compound, symmetry, system, theory, remark, result, measured
IrAl3, P63/mmc, "Co substituting for Al (11-fold site), 1.85% Co", r2SCAN, -, density of states N(E) averaged over approximately EF ± 0.4 eV 0.138 states/eV per atom, -
PdRh, -, "thin (0001)-oriented layer, thickness ≈ 9 Å, indexed as {0001} in the underlying hexagonal cell, Au substituted for the outermost Pd", PBEsol, -, work function Φ 5.25 eV, -
ordered Ga0.5Al0.5P0.75Sb0.25, "P3m1, no. 156", -, ωB97X, -, calculated largest eigenvalue gap in the neighborhood of the Fermi level 4.780 eV; calculated gap between the highest occupied and lowest unoccupied levels 4.780 eV, -
Bi2SO6, "C2/c, no. 15", "(001) facet, 3.9 Å slab", r2SCAN, -, E_vac − E_VBM 6.43 eV, -
Au8Sc3Hf3, "Amm2, no. 38", -, HSE06, -, density of states N(E) averaged over approximately EF ± 0.4 eV 0.543 states/eV per atom; enthalpy of mixing ΔH_mix from the I4/mmm end members Sc3Au4 and Hf3Au4 27.00 meV per atom, -
GaPt2YGe, "P4/nmm, no. 129", "(100) facet, 8.3 Å slab", HSE06, doubtful, density of states N(E) averaged over approximately EF ± 0.2 eV 0.377 states/eV per atom, -
AlNiCo2, "I-4m2, no. 119", "(100) facet, 7.3 Å slab", HSE06, -, calculated energy gap 0.00 eV, -
CaGeO3, "I4/mcm, no. 140", -, HSE06, -, mass density 5.162 g/cc; average nearest-neighbor distance ⟨dNN⟩ 1.990 Å; a-axis lattice constant 5.215 Å; c-axis lattice parameter 7.604 Å; average distance from Ge to its 6 nearest neighbors 1.887 Å, "CaGeO3 (perovskite, Pnma): density 5.17 g/cm³"
La2AuZnSi2, P-6m2, "neutral Si vacancy (next to 3 Zn), 24-atom cell, from the pure elements", WC, doubtful: it includes the strain energy of another functional's geometry, formation energy 2.70 eV, -
palmierite-type V2Ba3O8, -, "Rh(V) defect, site fraction 1/4", r2SCAN, -, ΔE_sub 9.03 eV, -
LaBrI2, "P2_1/m, no. 11", "(110) facet, 11.6 Å slab", vdW-DF2, -, E_vac − E_VBM 6.65 eV, -
SnCuPt4, "C2/m, no. 12", -, MACE-MPA-0 (machine-learned potential), -, bulk modulus K 192 GPa, -
In4N2AsSb, "Pmm2, no. 25", "P(As) defect, site fraction 1/4", r2SCAN, -, a-axis lattice constant 3.849 Å; b-axis length 8.055 Å; c-axis lattice parameter 5.781 Å; mean dopant–neighbour distance over the 4 closest atoms 2.517 Å; change in average atomic volume -0.663 %, -
CaCs2F4, "I4/mmm, no. 139", "(001) facet, 14.7 Å slab", PBEsol, -, γ_surf 0.14 J m-2, -
CdSbSe2I, "C2/m, no. 12", -, PET-OMAD-S (machine-learned potential), -, Voigt–Reuss–Hill shear modulus 13.84 GPa; Hill-averaged Young's modulus 36.26 GPa; Poisson's ratio from the Hill-averaged bulk and shear moduli 0.310; polycrystalline P-wave velocity 2.852 km s⁻¹; polycrystalline transverse sound velocity 1.497 km s⁻¹; elastic Debye temperature θD 164.3 K, -
Sn4Au5, "I4/m, no. 87", "(001) facet, 8.1 Å slab", optB88-vdW, -, work function Φ 4.69 eV, -
RbSbF3Br, P-1, "P substituting for Sb, 1 in 6", HSE06, -, calculated largest eigenvalue gap in the neighborhood of the Fermi level 4.710 eV; calculated gap between the highest occupied and lowest unoccupied levels 4.710 eV, -
La3GaO, C2/m, "(010) surface, 8.7 Å film", HSE06, -, calculated energy gap 0.00 eV, -
IrTiSr, "P4/nmm, no. 129", "(100) facet, 4.3 Å slab", SCAN+rVV10, -, work function Φ 2.67 eV, -
IrLaCa2, "Pnma, no. 62", -, HSE06, -, calculated energy gap 0.00 eV, -
Hf3CaN4, "P6_3/mmc, no. 194", "neutral N(i) defect, 48-site supercell, all Δμ = 0 relative to the elemental phases", HSE06, doubtful: it includes the strain energy of another functional's geometry, formation energy 2.42 eV, -
AuRh2Mg8, "C2/m, no. 12", "(001) facet, 18.5 Å slab", r2SCAN, -, average nearest-neighbor distance ⟨dNN⟩ 2.679 Å; film thickness (nucleus to nucleus) 17.95 Å; shortest interatomic distance 2.505 Å, -
SnInPd2Sr, -, "thin (100)-oriented layer, thickness ≈ 9 Å, indices referred to the ordered cell, Si substituted for the outermost Sn", HSEsol, -, work function Φ 3.65 eV, -
Ni3C, "P6_322, no. 182", "(11-20) facet, 4.5 Å slab", r2SCAN+rVV10, doubtful: it includes the strain energy of another functional's geometry, γ_surf 2.79 J m-2, -